compound & case & functional & remark & result \\
\hline
interstitial hydrogen in amorphous indium gallium zinc oxide (In:Ga:Zn = 2:1:2) & sample #4 (161 atoms), Fermi level at the CBM, relative to ½H$_{2}$ & DD-PBE0 & a learned potential made the glass; not checked against measurements; corrected for the glass's own relaxation & formation energy at the most stable site in charge state +1 -1.14 eV \\
interstitial hydrogen in amorphous indium gallium zinc oxide (In:Ga:Zn = 1:1:2) & sample #3 (162 atoms), Fermi level at the CBM, relative to ½H$_{2}$ & HSE06 & a learned potential made the glass; not checked against measurements; includes a lasting rearrangement of the glass & formation energy E$_{f}$ at the most favorable site for OH with two neighboring trapped electrons at charge -1 0.57 eV \\